{"formula": "alpha-Al₂O₃", "sg": "R-3c, #167", "case": "Al-site Si (Si_{Al}), charge -1, atom: Al with 6 O at 1.99 to 2.05 Å and 1 Si at 2.35 Å, 2.3 Å from the defect", "xc": "PBEsol ΔSCF on r2SCAN geometries", "remark": "such values missed their lab check, which had only other elements", "Al 2p core-level binding energy shift from the defect-free crystal [eV]": -0.71}